DFT results

When low-density amorphous InGaZnO₄ (5.53 g/cm³) (quenched sample no. 1, free of defects) is calculated with LAK ΔSCF on r²SCAN geometries (remark: such values missed their lab check; a learned potential made the glass), the change in the mean binding-energy difference O 1s less In 3d (relative to crystalline In2O3) is 0.02 eV, the change in the mean binding-energy difference O 1s less Ga 2p (relative to crystalline β-Ga2O3) is -0.34 eV and the change in the mean binding-energy difference O 1s less Zn 2p (relative to crystalline ZnO) is -0.43 eV.